Calculated properties

formula; space group; system; functional; remark; result
niobium metal (Nb); No. 229; freestanding [100]-oriented nanowire, 1.32 nm in diameter,, 25 atoms per unit cell; r2SCAN; "not checked against measurements; magnetic here, unlike the bulk, perhaps spuriously"; "formation energy per atom relative to the parent bulk crystal at 0 K 0.815 eV atom⁻¹; excess energy normalized by the nominal surface area at 0 K 2.36 J m-2"
nickel monoaluminide (NiAl); No. 221; freestanding 4.05 nm (110) film, 20-atomic-layer-thick film; r2SCAN; not checked against measurements; "formation energy per atom relative to the parent bulk crystal at 0 K 0.064 eV atom⁻¹; excess energy normalized by the nominal surface area at 0 K 1.78 J m-2"
nickel monosilicide (NiSi); No. 62; freestanding [001]-oriented nanowire, 1.26 nm in diameter,, 58 atoms per unit cell, composition Ni29Si29; r2SCAN; "not checked against measurements; partly reconstructed from the ideal cut"; "formation energy per atom relative to the parent bulk crystal at 0 K 0.482 eV atom⁻¹; excess energy normalized by the nominal surface area at 0 K 2.04 J m-2"
molybdenum phosphide (MoP); No. 187; freestanding 1.43 nm (0001) film, 9-layer slab, Mo-terminated on both sides; PBEsol on rescaled r2SCAN geometries; not checked against measurements; "E − E_bulk per atom (0 K, μ of excess atoms set to that of metallic Mo) 0.432 eV atom⁻¹; nominal-area surface energy γ (0 K, excess atoms at the chemical potential of bulk Mo metal) 3.49 J m-2"